Compound	Space group	Case	Functional	Cubic-to-harmonic force ratio in percent at classical thermal displacements	Percentage contribution of four-phonon processes to the scattering of heat-carrying phonons	Percentage contribution of tunneling to thermal conductivity
cubic VYBa2O6	Fm-3m	300 K	DFT-r2SCAN	14	13	13
monoclinic V2TiSe4	C2/m	600 K	DFT-r2SCAN	26	9	7